Computed values

According to DFT-r2SCAN, an O atom (bonded to 2 Ga and 1 Zn; 3.82 Å from the defect) at an O vacancy (charge +2; the missing O was bonded to 1 In, 1 Ga and 2 Zn; nearest metals Zn at 2.2 Å, Zn at 2.4 Å, In at 2.4 Å, Ga at 3.0 Å and In at 3.6 Å) in amorphous InGaZnO4 (remark: not checked against measurements; a learned potential made the glass; includes a lasting rearrangement of the glass; without the cell's charged background, about 0.2 eV higher per unit of positive charge; with the core hole its sign may differ) has an initial-state O 1s binding-energy shift (relative to its element's mean in the defect-free film) of -0.01 eV and an initial-state O 1s binding-energy shift (relative to the same atom without the defect) of -0.20 eV. At the LAK on r2SCAN geometries level, an In atom (neighbours O at 2.08, 2.11, 2.12, 2.13 and 2.19 Å; nearest metal Ga at 3.07 Å; 4.79 Å from the defect) at an O vacancy (charge +1; the missing O was bonded to 2 In and 1 Ga; nearest metals Ga at 1.6 Å, In at 2.0 Å, Zn at 3.2 Å, Zn at 3.3 Å and In at 3.3 Å) in amorphous In-Ga-Zn oxide (In:Ga:Zn = 5:1:6) (remark: a learned potential made the glass; this form is never the stable one in HSE06) shows a net s spin on the atom (in its PAW sphere) of 0.001 electrons, a net p spin on the atom (in its PAW sphere) of 0.001 electrons and a net d spin on the atom (in its PAW sphere) of 0.001 electrons. At the r2SCAN+rVV10 level, the band of the antisymmetric Si-C stretch of CH3 bonded to Si (mixed with the rock of CH3 bonded to Si; one mode per cell) at the reacting site after the step O-H* + SiMe3(NMe2) → O-SiMe3* + HNMe2 on HfO2(001) (monoclinic, hydroxylated, 7.6 bridging OH/nm²) (in-plane cell area of 1.1 nm²) (remark: the product may have lower forms) shows a mean length of the stretching bonds of 1.868 Å, a Cartesian force constant between the bond's two atoms (along the bond) of 14.7 eV/Å² and a share of the named motion in the band of 50 %. At the LAK + Boltzmann transport level, flat, adsorbate-free fcc Cu(332) surface (1×1 lateral periodicity) (remark: the same calculation in r2SCAN missed its lab check) shows a diffuseness 1 - p of electron scattering (share of drift momentum lost, 0 if specular) of 0.326, an added resistivity times thickness per surface of a thick film (averaged over current directions) of 3.88 μΩ cm nm, an added resistivity times thickness per surface of a thick film (current along [1-10]) of 1.93 μΩ cm nm, an added resistivity times thickness per surface of a thick film (current along [11-3]) of 5.84 μΩ cm nm, a diffuseness 1 - p of electron scattering (share of drift momentum lost, 0 if specular) (before relaxation) of 0.322 and an added resistivity times thickness per surface of a thick film (if it were fully diffuse) of 11.91 μΩ cm nm. At the CCSD(T)//ωB97X-D3(BJ) level, ion-pair production in the gas phase (e + LuCl3 → LuCl2⁺ + Cl⁻ + e) (remark: not checked against measurements) shows a thermochemical threshold energy at 0 K of 8.59 eV. At the CCSD(T)//ωB97X-D3(BJ) level, the gas-phase dissociative ionization e⁻ + Mg(O2CH) → Mg + O2CH⁺ (rearranged) + 2 e⁻ (remark: not checked against measurements) shows a thermochemical threshold energy at 0 K of 11.26 eV. According to HSE06 + Boltzmann transport with a constant mean free path, orthorhombic BaCuSn2 (space group Cmcm) (after r2SCAN structural relaxation, unit cell with c < a < b) (remark: not checked against measurements) has a transverse orbital magnetoresistance Δρ/ρ (averaged over three axes, with field times mean free path at 100 T nm) of 3.7 %, a transverse orbital magnetoresistance Δρ/ρ (averaged over three axes, with field times mean free path at 1000 T nm) of 83 %, a longitudinal orbital magnetoresistance Δρ/ρ (averaged over three axes, with field times mean free path at 100 T nm) of 1.6 % and a longitudinal orbital magnetoresistance Δρ/ρ (averaged over three axes, with field times mean free path at 1000 T nm) of 21 %. At the ωB97M-V//ωB97X-D3(BJ) level, gaseous CoCp2 (name: bis(cyclopentadienyl)cobalt) (remark: a ground state's spin is unsure) shows a change in the cation's energy on relaxing from the neutral's geometry of -0.30 eV and a change in the anion's energy on relaxing from the neutral's geometry of -0.45 eV.